{"compound": "ordered ZrAs1.5P0.5", "space_group": "#6", "system": "neutral P vacancy (7-fold site), 24-atom supercell, elemental reference states", "method": "GGA-PBEsol", "remark": "doubtful: it includes the strain energy of another functional's geometry", "E_f [eV]": 2.85}
{"compound": "stannite-type CuZn2InSe4", "system": "neutral Se vacancy, 32-atom supercell, elemental reference states", "method": "GGA-PBE", "remark": "doubtful: it includes the strain energy of another functional's geometry", "E_f [eV]": 2.33}
{"compound": "GaAl4P4As", "space_group": "#8", "system": "neutral Al vacancy (site 1 of 4), 30-atom supercell, elemental reference states", "method": "SevenNet-0 (machine-learned potential)", "E_f [eV]": 3.36}
{"compound": "BaPbZr2O6", "space_group": "#38", "system": "neutral O vacancy (6-fold site), 30-atom supercell, elemental reference states", "method": "revTPSS", "remark": "doubtful: it includes the strain energy of another functional's geometry", "E_f [eV]": 6.32}
{"compound": "TaNbC2", "space_group": "R-3m", "system": "neutral Nb-on-Ta antisite, 28-atom cell, from the pure elements", "method": "PW91", "remark": "doubtful: it includes the strain energy of another functional's geometry", "E_f [eV]": 0.09}
{"compound": "ordered SnS0.5Se1.5", "space_group": "#2", "system": "neutral S antisite on the Se site (site 2 of 3), 24-atom supercell, elemental reference states", "method": "rev-vdW-DF2", "remark": "doubtful: it includes the strain energy of another functional's geometry", "E_f [eV]": -0.28}
{"compound": "rutile SnO2", "space_group": "#136", "system": "neutral Sn vacancy, supercell of 24 atoms, under oxygen-rich conditions", "method": "GGA-PBEsol", "E_f [eV]": 7.17}
{"compound": "ZrPtSe3Te", "space_group": "P3m1", "system": "neutral Zr interstitial, 24-atom cell, from the pure elements", "method": "r2SCAN+rVV10", "remark": "doubtful: it includes the strain energy of another functional's geometry", "E_f [eV]": -1.46}
{"compound": "ordered In2S2.5Se0.5", "space_group": "#5", "system": "neutral S antisite on the Se site, 40-atom supercell, elemental reference states", "method": "GGA-PBE", "remark": "doubtful: it includes the strain energy of another functional's geometry", "E_f [eV]": -0.23}
{"compound": "ordered Ga0.5Al0.5P", "space_group": "#160", "system": "neutral Al vacancy, 28-atom supercell, elemental reference states", "method": "DFT-LDA", "remark": "doubtful: it includes the strain energy of another functional's geometry", "E_f [eV]": 3.23}
{"compound": "InGa2Al3P6", "space_group": "#8", "system": "neutral In antisite on the Ga site (site 2 of 2), 36-atom supercell, elemental reference states", "method": "GGA-PBE", "remark": "doubtful: it includes the strain energy of another functional's geometry", "E_f [eV]": 0.60}
{"compound": "ZnSiO3", "space_group": "R32", "system": "neutral Zn vacancy, 40-atom cell, from the pure elements", "method": "PBEsol+D3", "remark": "doubtful: it includes the strain energy of another functional's geometry", "E_f [eV]": 5.31}